Calculated properties

| formula | space group | method | birefringence | index of refraction | expt. |
|---|---|---|---|---|---|
| trigonal Ge3TeI2Br2 | P-3m1, trigonal | r²SCAN, of the electrons alone | 0.956 | 3.117 | - |
| tetragonal Ga2TeSe4 | I4/m, tetragonal | r²SCAN, of the electrons alone, at long wavelengths | 0.510 | 3.021 | - |
| monoclinic Te7O12F4 | C2, monoclinic | r²SCAN, of the electrons alone, at long wavelengths | 0.075 | 2.054 | - |
| NaAl11O17 | P63/mmc | HSE06, of the electrons alone, at long wavelengths | 0.046 | 1.624 | refractive index 1.635 (β-alumina, at 589 nm, along c) |
| orthorhombic Li2Si5O11 | Aem2, orthorhombic | r²SCAN, of the electrons alone, at long wavelengths | 0.011 | 1.532 | - |
| monoclinic IrI2Cl | C2/m, monoclinic | r²SCAN, of the electrons alone | 0.654 | 2.413 | - |
| NaGaSeS | Fmmm | r²SCAN, of the electrons alone, at long wavelengths | 0.392 | 2.326 | - |
| tetragonal K2(ClF4)(HF2) | P4/mbm, tetragonal | HSE06, of the electrons alone, at long wavelengths | 0.042 | 1.416 | - |